1. rutile manganous fluoride: r2SCAN meta-GGA cohesive energy 4.55 eV atom⁻¹; vs observed: cohesive energy = 294.8 kcal/mol
2. NaB15 (No. 74): r2SCAN meta-GGA cohesive energy 5.93 eV atom⁻¹
3. α-tristrontium phosphate: r²SCAN+rVV10 cohesive energy 5.97 eV atom⁻¹
4. α-zirconium tungstate: r2SCAN meta-GGA cohesive energy 6.69 eV atom⁻¹